DFT results

wurtzite GaN with Ca on 16.7% of the cation sites and Zr on 16.7% of the cation sites ((0001) film at +2% biaxial strain, one quasi-random Ga32Ca8Zr8N48 cell) was studied in DFT (LDA) (remark: not checked against measurements), where its static permittivity perpendicular to c (at fixed strain) equals 12.42 and its static permittivity along c (at fixed strain) equals 16.01.

Within r2SCAN+rVV10, (Na, Y)-codoped w-ZnO with Na on 16.7% and Y on 16.7% of cation sites (zero external stress, random alloy modelled by one Zn32Na8Y8O48 SQS) (remark: not checked against measurements) is found to have a static permittivity perpendicular to c (at fixed strain) of 11.47 and a static permittivity along c (at fixed strain) of 12.73.

wurtzite AlN with Sr on 25% of the cation sites and Ge on 25% of the cation sites (stress-free, one quasi-random Al24Sr12Ge12N48 cell) was studied in DFT (LDA), where its static permittivity perpendicular to c (at fixed strain) equals 11.36 and its static permittivity along c (at fixed strain) equals 13.19.

(Li, Ta)-codoped w-GaN with Li on 4.17% and Ta on 4.17% of cation sites (zero external stress, random alloy modelled by one Ga44Li2Ta2N48 SQS) was studied in r2SCAN+rVV10 (remark: not checked against measurements), where its static permittivity perpendicular to c (at fixed strain) equals 10.00 and its static permittivity along c (at fixed strain) equals 11.36.